| formula | space group | case | theory | remark | result |
|---|---|---|---|---|---|
| pyrite-type IrO₂ | - | under biaxial strain of +1.5% in the (001) plane | mBEEF | - | density of states within about 0.4 eV of the Fermi level 0.634 states/eV per atom |
| Mo2NbSnS8 | Amm2 | -2.4% uniaxial strain along [001], other dimensions held | r2SCAN+D3(BJ) | - | mean distance to the nearest neighbour 2.429 Å; shortest distance from Sn to its first shell of neighbours 2.527 Å; longest distance from Sn to its first shell of neighbours 2.580 Å |
| C₂H₂N₂S₂ | Pbca | under an applied pressure of 1.5 GPa | evGW0@r2SCAN | - | calculated smallest direct gap 5.127 eV |
| Zr-Mn-Sn compound Zr₆MnSn₂ | P6̄2m | - | PET-OMat-S (machine-learned potential) | without LO-TO splitting | highest zone-center phonon 214 cm-1 |
| Ni8Si | I4/mmm | - | HSE06 | - | calculated band gap 0.0 eV |
| cesium rubidium mercury antimonide (Cs₂Rb₂HgSb₂) | R3̄m | under biaxial strain of +1% in the (0001) plane | PBEsol+D3 | - | hole mass (harmonic mean over directions) 1.171 m_e |
| magnesium lead tin selenide (MgPb₂Sn₂Se₅) | R3m | lattice fixed to that of MgPb₂Sn₂S₅ | mBEEF | - | density of states within about 0.2 eV of the Fermi level 0.029 states/eV per atom |
| SSeZr | P3̄m1 | - | LDA | - | calculated smallest direct gap 0.688 eV |
| chromium niobium tungsten nitride (Cr₂NbWN₄) | P3m1 | under biaxial strain of +0.8% in the (0001) plane | r2SCAN+rVV10 | - | density of states within about 0.2 eV of the Fermi level 0.378 states/eV per atom |
| NNbO₂Pb | P4/mmm | under an applied pressure of 3 GPa | PBEsol | - | volume 13 Å³/atom |
| Ti-Au compound TiAu₃ | Pmmn | - | EAM (force field) | without LO-TO splitting | highest zone-center phonon 187 cm-1 |
| C₆H₈Br₄Hg₂N₂ | P1̄ | - | HSE06+D3(BJ) | - | formation energy -0.3 eV/atom |
| strontium silver sulfide (SrAg₂S₂) | I4₁/amd | -0.75% axial strain in the [100] direction | HSE06 | - | electron effective mass 0.28 m_e |
| magnesium mercury zinc telluride (MgHg₂ZnTe₄) | Pmm2 | -3% axial strain in the [001] direction | r2SCAN | - | calculated band gap 0.8 eV |
| Se₅Te₃VW₃ | P3m1 | - | LDA | - | density of states within about 0.4 eV of the Fermi level 0.467 states/eV per atom; largest spin moment on one atom 0.002 μB |
| barium zirconium nitride (BaZrN₂) | R3̄m | - | MACE-MPA-0 (machine-learned potential) | - | volume 16 Å³/atom |
| ordered Hf₀.₅Zr₀.₅Fe₂ | F4̄3m | -2% axial strain in the [001] direction | LDA | - | calculated band gap 0.0 eV |
| titanium vanadium chromium nitride (TiVCrN₃) | P3m1 | - | MACE-MPA-0 (machine-learned potential) | - | bulk modulus 244 GPa |
| ordered Zr₀.₅Ti₁.₅B | P1̄ | under biaxial strain of +1.5% in the (100) plane | r2SCAN+D3(BJ)-ATM | - | density of states within about 0.4 eV of the Fermi level 0.708 states/eV per atom; energy relative to the unstrained cell 6.528 meV/atom; mean in-plane stress, positive in tension 4.853 GPa |
| calcium lead bromide (Ca₂PbBr₆) | P3̄1m | - | PET-OMat-S+D3(BJ) (machine-learned potential) | - | shear modulus (Hill average) 7.84 GPa; Young's modulus (Hill average) 20.06 GPa; elastic constant C11 36.85 GPa; elastic constant C12 10.77 GPa; elastic constant C13 8.61 GPa; elastic constant C33 16.75 GPa |
| vanadium aluminum carbide (V₅AlC₂) | Immm | - | HSE06 | - | formation energy -0.5 eV/atom |
| alpha-C₃Mg₂ | - | under biaxial strain of +2% in the (001) plane | HSE06 | - | electron effective mass 0.44 m_e |
| samarium iridium palladium silicide (Sm₂Ir₃PdSi₄) | P4̄m2 | - | PBEsol | - | density 10.77 g/cm³; mean distance to the nearest neighbour 2.553 Å; lattice constant a 4.140 Å; lattice constant c 9.858 Å; mean distance from the Sm site to its 16 nearest neighbours 3.189 Å |
| CuO | P42/mmc | - | r2SCAN | - | density of states within about 0.2 eV of the Fermi level 0.538 states/eV per atom; mean Fermi velocity 3.069 10⁵ m/s |